According to HSE06 ΔSCF on r2SCAN+rVV10 geometries, a Cl atom (in Cl4Ta; bonded to Ta; one of 2 alike) of the adsorbed product of the step O-H* + TaCl5 → O-TaCl4* + HCl on OH-terminated m-HfO2(001) (7.6 bridging OH nm⁻²) (adsorption density 0.95 nm⁻²) (remark: not checked against measurements; the product may have lower forms) has a Cl 2p3/2 core-level shift vs. the mean of the 5 Cl atoms bonded to Ta in gas-phase TaCl5 of -2.12 eV.

At the HSE06 ΔSCF on r2SCAN+rVV10 geometries level, a Cl atom (in Cl3Si; bonded to Si) of the adsorbed product of the step SiCl3* → SiCl2* + Cl* (earlier: Si2Cl6 dissociates at its bond to SiCl3; SiCl3 = trichlorosilyl) on clean (0001)-oriented α-Al2O3 surface (adsorption density 0.73 nm⁻²) (remark: not checked against measurements; the product may have lower forms) shows a Cl 2p3/2 BE shift (reference: Cl attached to Si in Si2Cl6 vapor) of -2.40 eV.

According to PBEsol ΔSCF on r2SCAN+rVV10 geometries, a Cl atom (bonded to Si of the surface) of reacted BCl3 (split into CH3BCl2 (with CH3 from the slab, with no bond to the surface) and Cl (on Si)) on amorphous SiO2 with 2.1 OSiMe3 and 2.1 OH per nm² (coverage 0.69 per nm²) (remark: not checked against measurements; one small patch, and a learned potential made the glass; the surface is metastable, as it has a lower form; other products may be lower) has a Cl 2p3/2 BE shift (reference: Cl attached to B in BCl3 vapor) of -2.35 eV.